Within r²SCAN, the (301) surface of Fe8 Ir1 (space group I4/mmm) is found to have an E_surf of 2.5 J/m2. Ga1 O4 Sb1 (space group Cmmm) was studied in r²SCAN, where its G equals 110 GPa and its Young's modulus E equals 281 GPa. Within HSE06, In1 Li1 Se2 (space group R-3m) is found to have an average volume per atom of 22 Å3/atom. Ba2 Mg1 Mo1 O6 (space group Fm-3m) was studied in AFQMC on cohesion (with the RPA's size correction), where its cohesive energy from auxiliary-field quantum Monte Carlo equals 5.716 eV/atom and its fraction of the cohesive energy due to electron correlation equals 46 %.